Formula	System	Method	Workfunction [eV]
TaPt$_2$	(001)-oriented film, ≈10 Å thick, Pt → Pd substitution at the outermost Pt sites	DFT (PBEsol)	4.88